Q: What does DFT-HSE06 give for the (11-20) face of CoNiCu2 (R3m) (slab thickness = 6.2 Å)?
A: The density of states within about 0.2 eV of the Fermi level is 0.256 states/eV per atom, the spin polarisation near the Fermi level is -2.79 % and the largest spin moment on one atom is 2.281 μB.

Task: estimate the DFT-HSE06 result for the (11-20) surface of Sc4Pd2AuIn (R-3m) (9.5 Å film).
Answer: density of states within about 0.2 eV of the Fermi level 0.597 states/eV per atom

Q: What does DFT (LDA) give for the (0001) face of ZrZn3 (P63/mmc) (slab thickness = 6.5 Å) (remark: doubtful)?
A: The density of states within about 0.2 eV of the Fermi level is 0.672 states/eV per atom.

Task: estimate the HSE12s result for the (10-10) face of MoPd2Au2 (P-3m1) (slab thickness = 7.2 Å).
Answer: density of states within about 0.2 eV of the Fermi level 0.499 states/eV per atom

Q: What does DFT-r2SCAN give for the (100) face of YCu2Ga2 (P4/nmm) (slab thickness = 4.0 Å)?
A: The density of states within about 0.2 eV of the Fermi level is 0.694 states/eV per atom.

Task: estimate the DFT-r2SCAN result for the (101) face of NbSn2 (I4/mcm) (slab thickness = 4.3 Å).
Answer: density of states within about 0.2 eV of the Fermi level 0.697 states/eV per atom

Task: estimate the DFT-PBEsol result for the (110) face of TiTaMn (I4mm) (slab thickness = 10.7 Å).
Answer: density of states within about 0.2 eV of the Fermi level 0.824 states/eV per atom

Task: estimate the DFT-HSE06 result for the (10-10) face of Hf2Ni4ZnIn (P-3m1) (slab thickness = 7.2 Å).
Answer: density of states within about 0.2 eV of the Fermi level 0.352 states/eV per atom